Computed values

compound	symmetry	case	functional	remark	formation energy [eV per atom]	experimental value
Cd<sub>2</sub>Pb<sub>2</sub>SSe<sub>2</sub>Te	Amm2	-	PET-OMat-S (machine-learned potential)	-	-0.43	-
SrCaMo2O8	I-4	-	BEEF-vdW	-	-2.66	-
PbGe<sub>3</sub>Se<sub>2</sub>Te<sub>2</sub>	Fmm2	-	r²SCAN	-	-0.16	-
In<sub>3</sub>AlSb<sub>3</sub>P	P3m1	-	PBEsol	-	-0.07	-
SrAgSn	P-6m2	-	MACE-MPA-0 (machine-learned potential)	-	-0.52	-
CdHg<sub>3</sub>S<sub>2</sub>TeSe	Imm2	Imm2 order with 50% unlike pairs	GAM	doubtful: it includes the strain energy of another functional's geometry	-0.08	-
Sc<sub>2</sub>Ir<sub>2</sub>Zn	Immm	-	r²SCAN	-	-0.88	-
C<sub>12</sub>H<sub>32</sub>N<sub>2</sub>O<sub>9</sub>	C2	-	HSE06+D3(BJ)	-	-0.46	-
Al<sub>2</sub>Ga<sub>5</sub>N<sub>4</sub>As<sub>3</sub>	Imm2	-	rev-vdW-DF2	-	-0.33	-
1T-titanium(IV) selenide	-	-	RPA@r2SCAN	-	-1.20	-
Ti<sub>2</sub>Nb<sub>4</sub>Ni<sub>9</sub>	Cm	-	GAM	doubtful: it includes the strain energy of another functional's geometry	-0.09	-
WTiMo2Te8	Imm2	-	r2SCAN+rVV10	-	-0.32	-
Zn6TeS5	P31m	-	PET-OMat-S+D3(BJ) (machine-learned potential)	-	-0.77	-
LaRhAuGa<sub>2</sub>	P4/nmm	-	PBEsol	-	-0.73	-
AuAlSTe	I212121	-	HSE06	doubtful: it includes the strain energy of another functional's geometry	-0.50	-
Cs<sub>2</sub>AlH<sub>4</sub>F	P4/mmm	-	SevenNet-0 (machine-learned potential)	-	-0.80	-
Mg4Pd3Zn	R-3m	-	LAK	doubtful: it includes the strain energy of another functional's geometry	-0.50	-
tetragonal BeAg2GeS4	I-4	-	r²SCAN	-	-0.54	-
BaAlBr<sub>6</sub>	Fm-3m	-	PBEsol	-	-1.33	-
YCuZnGe2	I4mm	-	OFR2	doubtful: it includes the strain energy of another functional's geometry	-0.37	-
TaW7	P4/mmm	-	PET-MAD-S 1.6 (machine-learned potential)	-	-0.04	-
C<sub>26</sub>H<sub>8</sub>I<sub>2</sub>F<sub>14</sub>N<sub>2</sub>O<sub>4</sub>	P-1	-	r2SCAN+D3(BJ)	-	-0.73	-
ZrMo<sub>3</sub>S<sub>7</sub>Te	P3m1	-	rev-vdW-DF2	-	-0.98	-
LuCu<sub>6</sub>O<sub>8</sub>	Fm-3m	-	PBEsol	-	-1.10	-
Ba2Zn4Si3GeO14	Pm	-	LDA	doubtful: it includes the strain energy of another functional's geometry	-2.62	-
Li<sub>3</sub>AcSb<sub>2</sub>	P-3m1	-	PBEsol	-	-0.87	-
copper selenophosphate	I-42m	-	vdW-DF	-	-0.08	-
NaAlSiO<sub>4</sub>	C2	-	r²SCAN	-	-2.98	NaAlSiO4 (nepheline, P63): formation enthalpy -2110.3 kJ/mol (single crystal)
W<sub>2</sub>AlC	P6<sub>3</sub>/mmc	-	PBEsol	-	-0.03	-
TaMo<sub>2</sub>S<sub>5</sub>Te	P3m1	-	vdW-DF2	-	-0.83	-
Ba2SnSTe2Se	Immm	-	MS-PBEl	-	-1.22	-
V2Mn4GeSi	P4/mmm	-	BEEF-vdW	-	-0.28	-